Mn2Os (Pnma) by r2SCAN meta-GGA => density 12.20 g/cm³, cohesive energy 4.92 eV/atom, states at Fermi level 0.70 per eV per atom
CuFeSe2 (copper iron diselenide) (Fmm2, #42) by r2SCAN meta-GGA => density 5.45 g/cm³, cohesive energy 3.74 eV/atom [measured: CuFeSe2 (eskebornite, Pm-3m): density 5.35 g/cm³ (directly measured)]
SnV2TcO8 (C2/m, #12) by r2SCAN+U => density 5.78 g/cm³
Mn3Sb (I4/mmm, #139) by DFT (PBE) => density 8.41 g/cm³, energy above competing phases 100 meV/atom, cohesive energy 3.51 eV/atom, states at Fermi level 0.60 per eV per atom
Pr5Si3O9N3 (P63/m) by r2SCAN meta-GGA => density 5.36 g/cm³
Ce3Ni2B2N3 (I4/mmm, #139) by r2SCAN meta-GGA => density 7.71 g/cm³, energy above competing phases -6 meV/atom, cohesive energy 6.03 eV/atom, states at Fermi level 0.60 per eV per atom
RbTlSe (Pnma, #62) by r2SCAN+rVV10 => density 5.85 g/cm³, energy above competing phases -42 meV/atom, cohesive energy 2.85 eV/atom
MoReB (P4/mbm, #127) by r2SCAN meta-GGA => density 13.75 g/cm³, cohesive energy 6.76 eV/atom, states at Fermi level 0.53 per eV per atom